Formula, Space group, Case, Functional, Remark, Specific surface energy [J/m2]
trigonal Mg2Zn2S3Se(11-20) surface, No. 156, film 5.9 angstroms in thickness, PET-OMAD-S (machine-learned potential), -, 0.52
Rh, Fm-3m, "(111) surface, 10.9 Å film", DFT (PBEsol), -, 2.44
Ga2PAs, P3m1, "(11-20) surface, 5.9 Å film", SevenNet-0 (machine-learned potential), -, 0.58
tetragonal WGeSi(100) surface, No. 107, film 6.5 angstroms in thickness, DFT (r2SCAN), -, 2.49
trigonal InGa2As3(11-20) surface, No. 156, film 6.2 angstroms in thickness, optB88-vdW, doubtful: it includes the strain energy of another functional's geometry, 0.67
hexagonal MoRu3(0001) surface, No. 194, film 10.7 angstroms in thickness, DFT (PBEsol), doubtful: it includes the strain energy of another functional's geometry, 2.77
monoclinic Mg5ZnO6(100) surface, No. 12, film 12.7 angstroms in thickness, vdW-DF2, doubtful: it includes the strain energy of another functional's geometry, 0.91
tetragonal gallium antimonide(100) surface, No. 119, film 11.1 angstroms in thickness, DFT (PBE), -, 0.24